Calculated properties

formula  space group  case  functional  remark  result
gas-phase oxidative addition Ir(C2H4)(acac) + HI → IrH(C2H4)(acac)I  -  acac: acetylacetonate  PBE0-D3(BJ)//ωB97X-D3(BJ)  the same calculation in ωB97M-V missed its lab check on transition metals' reaction enthalpies  enthalpy of reaction at 298 K -231.5 kJ/mol
Au  Fm-3m  H interstitial at the (111) coherent twin boundary  r²SCAN (VASP)  -  hydrogen Bader net charge at the most energetically favourable site within the fault 0.0 e; distance from H to its nearest Au neighbour at the most energetically favourable site in the fault 1.887 Å; net atomic charge of H from Bader analysis, far from the fault 0.0 e; distance from H to its nearest Au neighbor in the bulk-like region far from the fault 1.893 Å; V_rel (far from the fault) 4.9 Å^3
amorphous Al2SiO5  -  reaction Al-O + HBr → Al-Br + H-O of one molecule with one Al-O bond, at one 1.92 Å bond picked for a low transition state and for a low product, with the attacked Al bonded to 5 O, and the leaving O to 3 Al at angles of 124° and 127° to the bond  rev-vdW-DF2 on r²SCAN+rVV10 geometries  not checked against measurements; a learned potential made the glass; the search is unsure in glasses with a metal  ΔE(free molecule + empty glass → pre-reaction complex) -0.53 eV
gaseous Co(CO)2(NO)(PH3)  -  name: dicarbonyl(nitrosyl)(phosphine)cobalt  binary-encounter-Bethe (BEB) theory on G0W0 levels//ωB97X-D3(BJ)  not checked against measurements; spin-contaminated  total cross section for ionization by electron impact at 8 eV 0.00784 Å²; total cross section for ionization by electron impact at 10 eV 0.509 Å²; total cross section for ionization by electron impact at 12 eV 1.17 Å²; total cross section for ionization by electron impact at 15 eV 2.27 Å²; total cross section for ionization by electron impact at 20 eV 5.48 Å²; total cross section for ionization by electron impact at 30 eV 10.8 Å²
the reaction AlI3* → AlI2* + I* on Al/Ni-terminated NiAl(110) precovered with 3.2 CH2CHCH2 per nm²  -  0.94 nm² cell  harmonic transition-state theory on optB88-vdW//rev-vdW-DF2  the same calculation in rev-vdW-DF2 missed its lab check on clean surfaces' barriers; the layer rearranges into a higher form than its reference, and a lower one may exist; the surface itself rearranges; may be too fast, as any rise to the separated fragments isn't counted  log10 k_fwd (s⁻¹) at 200 °C 8.2; log10 k_fwd (s⁻¹) at 300 °C 8.9; log10 k_fwd (s⁻¹) at 400 °C 9.4
diamond cubic Si  -  (Se_{Si}–Ni_{i}) defect complex, net charge +1, electron spin 1/2, roughly Cs local symmetry  r²SCAN on HSE06 geometries  probably depends on the cell's size  total spin-up minus spin-down population of the Ni atoms 0.07 electrons; total spin-up minus spin-down population of the Se atoms 0.04 electrons; total spin-up minus spin-down population of the Si atoms 0.88 electrons
vacancy on the Si site near the interface of SiO2 and relaxed Si0.75Ge0.25 (001)  -  1.2 Å into the Si0.75Ge0.25 from interface 1, at a site bonded to 1 Ge + 1 O + 2 Si  HSE  one site in one model; its rebonding leaves an atom further out short of a bond  net spin moment of the cell at charge -1 1 μ_B; d_min(Si-Ge) across the vacancy, q = -1 2.60 Å; highest Hirshfeld atomic spin density, on Si, q = -1 0.47 μ_B
the gas-phase dissociative ionization e⁻ + Cr(CO)4(CNMe) → Cr(CO)3(CNMe) + CO⁺ + 2 e⁻  -  CNMe: methyl isocyanide  B2GP-PLYP-D3(BJ)//ωB97X-D3(BJ)  this method's mean absolute error is over its lab check's limit  minimum energy thermochemically required for the reaction at 0 K 15.86 eV
zinc-blende GaAs  F-43m  Cu on Ga's site next to interstitial Li, charge -1, C3v symmetry, local vibrational mode: the 2nd highest of 2, 2-fold degenerate  RPBE at r²SCAN's lattice  -  harmonic frequency calculated in the 64-atom host supercell with one k-point 348 cm⁻¹
wurtzite GaN  P6_3mc  (Al_{Ga}–Si_{Ga}) defect complex, charge +1, Cs symmetry, local vibrational mode: the 6th highest of 9 found about its light atoms, in a phonon gap  r²SCAN  further local modes may be missing  kinetic energy distribution (KED) fraction for the Si atom in the defect 0.25; kinetic energy distribution (KED) fraction for the Al atom in the defect 0.23; proportion of the vibrational mode's kinetic energy carried by an N neighbour 1.78 Å away from the Si of the defect (greatest share of 3 such neighbours) 0.07; fraction of the mode's kinetic energy on an N atom 1.78 Å from the defect's Si (2nd largest fraction among 3 such atoms) 0.06; fraction of the mode's kinetic energy on an N atom 1.88 Å from the defect's Al (larger fraction of 2 such atoms) 0.04; kinetic energy distribution (KED) fraction for the more weakly contributing of 2 N atoms located 1.88 Å from the defect Al 0.03
a-In–Ga–Zn–O with cation ratio In:Ga:Zn = 1:4:1  -  In atom (neighbours O at 2.07, 2.17, 2.27, 2.32 and 2.46 Å; H at 1.75 Å; nearest metal Ga at 2.98 Å; 1.75 Å from the defect) at interstitial H (charge -1; as H on metal; nearest metals In at 1.7 Å, Ga at 2.6 Å, In at 2.7 Å, Ga at 2.8 Å and Zn at 2.8 Å)  r²SCAN  not checked against measurements; a learned potential made the glass; usually not the lowest form at this charge; without the cell's charged background, about 0.2 eV higher per unit of positive charge; with the core hole its sign may differ  initial-state chemical shift of the In 1s binding energy from its mean in the defect-free film -0.32 eV; In 1s binding energy shift without final-state effects, relative to the same atom in the absence of the defect -0.74 eV
C-doped BP (F-43m, 6.7×10²⁰ cm⁻³, 1.56% of P sites substituted)  -  neutral dopants arranged periodically, fixed undoped r2SCAN cell, without spin-orbit interaction  LAK on r²SCAN geometries  the same calculation in HSE06 missed its lab check  theoretical band gap change of the undoped host at the same hole concentration in a jellium background 0.010 eV; optical effective mass of the undoped host with the same number of holes in a jellium background 0.399 mₑ; ħω_p (unscreened, undoped host with jellium background, equal hole density) 1.52 eV
clean MgO(100) surface  -  Cl atom (bonded to Mg of the surface) of the adsorbed product of the step TiCl4 → TiCl3* + Cl*, areal coverage of 0.71 per square nanometer  PBEsol ΔSCF on r²SCAN+rVV10 geometries  its lab check passed, but had no case like this; the product may have lower forms  Cl 2p3/2 binding energy (referenced to the vacuum level of the adsorbate-free surface, calibrated to one measured line) 200.99 eV
wurtzite BeO  P63mc  F on O's site, net spin 0 μB at charge -1 and 1 μB at charge -2  r²SCAN  one charge is never the lowest (negative U); one charge would lose its carrier to a band; such energies were too low in their lab check  E_opt (vertical), electron photoionization to the conduction band from charge -2 1.87 eV; Eem for hole capture at q = -2 (vertical, if radiative) 6.69 eV
α-cristobalite SiO2(101) with a single-silanol density of 4.9 nm⁻²  -  reaction O-Y(MeCp)2* + H2O → O-Y(MeCp)(OH)* + MeCpH (co-reactant's ligand exchange; following O-H* + Y(MeCp)3 → O-Y(MeCp)2* + MeCpH; the grafted Y is bonded to one O and one OH of the surface), lateral cell size 1.63 nm²  transition-state theory on HSE06-D3(BJ)//r²SCAN+rVV10  r2SCAN+rVV10 missed its lab check on barriers; the products lie above the transition state  base-10 log of the elementary-step rate constant, in s⁻¹, from the adsorbed initial state at 400 °C 6.0
clean wurtzite ZnO(10-10)  -  ordered monolayer of the phosphonic acid C12H11O3P (R-PO(OH)2 → RPO3H* + H*, R = biphenyl-4-yl, H* on a surface anion), packing density 2.98 molecules/nm², 1 per supercell  rev-vdW-DF2  this kind of calculation missed its lab check  d_SAM (top uncoated-surface atom to top adsorbate atom, excl. H) 9.2 Å
ordered Hf0.5Zr0.5O2  Pc  (Mg_{Hf}–W_{Hf}) defect complex, polar orthorhombic phase, Hf and Zr in alternate (001) planes, charge -2, spin 1, about C1 symmetry, nucleus: Zr with 7 O at 2.03 to 2.26 Å, 3.4 Å from the atom with the most spin  PBEsol on HSE06 geometries  not checked against measurements  quadrupole interaction constant eQV_zz/h for zirconium-91 -20.2 MHz
O migration along the hcp Ru (11-24)[1-100] symmetric tilt GB  -  -  RPBE  the same calculation in r2SCAN missed its lab check  relative energy of substitutional O, referenced to the most stable O state there 0.65 eV; interstitial O energy relative to the most stable O site there 0.00 eV
interstitial H in a stack of monoclinic HfO2(010) between TiN(001) electrodes with 3.7 more O per nm²  -  5.6 Å from the electrode's outer plane at interface 1, in the monoclinic HfO2, 9.4×10¹³ per cm²  HSE  one site in one model; includes a wider rearrangement of the stack; only one void was searched; not checked against measurements  formation energy at the metal gate Fermi level, chemical potential from H2 molecules 0.93 eV
H transfer to the surface (SiH3N(CH3)2* → SiH2N(CH3)2* + H*) on the Si-terminated NbSi2(10-12) slab with a preadsorbed Br layer of 6.5 atoms nm⁻²  -  lateral cell area: 1.53 nm²  harmonic transition-state theory on r²SCAN+rVV10//rev-vdW-DF2  the same calculation in rev-vdW-DF2 missed its lab check on clean surfaces' barriers; the surface itself rearranges; the layer rearranges into a higher form than its reference, and a lower one may exist; getting through the layer probably has a higher barrier; may be too fast, as any rise to the separated fragments isn't counted  log10 k_fwd (s⁻¹) at 200 °C 3.9; log10 k_fwd (s⁻¹) at 300 °C 4.8; log10 k_fwd (s⁻¹) at 400 °C 5.4; base-10 logarithm of the reaction probability per incident gas molecule at 300 °C, if not blocked by the layer -7.9
non-crystalline In-Zn oxide of metal composition In:Zn = 1:3  -  O atom (bonded to 2 In and 2 Zn; 3.63 Å from the defect) at an O vacancy holding one H (charge +1; as H on metal; the missing O was bonded to 3 In and 1 Zn; nearest metals In at 2.0 Å, In at 2.3 Å, Zn at 2.6 Å, In at 2.7 Å and In at 3.6 Å)  HSE06 on r²SCAN geometries  such values missed their lab check; a learned potential made the glass; the sign means little, as η is near 1  ¹⁷O QCC (C_Q) 2.68 MHz
gaseous Si(NMe2)(OEt)  -  name: (dimethylamido)(ethoxo)silicon  binary-encounter-Bethe (BEB) theory on G0W0 levels//ωB97X-D3(BJ)  not checked against measurements  total cross section for ionization by electron impact at 70 eV 19.6 Å²; total cross section for ionization by electron impact at 100 eV 19.0 Å²; total cross section for ionization by electron impact at 200 eV 15.0 Å²; total cross section for ionization by electron impact at 500 eV 8.77 Å²; total cross section for ionization by electron impact at 1000 eV 5.30 Å²
amorphous InGaZnO4 (cooled at 3 K/ps)  -  O atom (neighbours Ga at 1.90 Å (which has 4 O), Ga at 2.02 Å (5 O), In at 2.03 Å (4 O), Zn at 2.36 Å (5 O)), defect-free, quenched sample 5, 1 eV broadening, energy scale calibrated to ZnO's measured peak  r²SCAN with half a core hole  such values missed their lab check; a learned potential made the glass  onset energy of the oxygen K-edge NEXAFS spectrum at the 0.25 Mb level 531.44 eV; intensity-weighted mean energy of the O K-edge absorption (528–548 eV) 538.94 eV; E_peak (O K-edge XAS, peak 1 of 2) 535.6 eV; energy of the 2nd of 2 maxima in the oxygen K-edge X-ray absorption spectrum 542.6 eV
O at the Σ5 (210)[001] symmetric tilt boundary in body-centred cubic W  -  interstitial, 1.11 solute atoms/nm²  PBEsol with spin–orbit coupling + Landauer transport  the same calculation in r2SCAN missed its lab check on pure metals' clean boundaries; may not be converged  segregation-induced change in GB specific resistance -0.010 fΩ m²; specific resistance 1.59 fΩ m²; electron reflection coefficient R (mean) 55.7 %; areal Landauer conductance 0.3508 ×10¹⁵ S/m²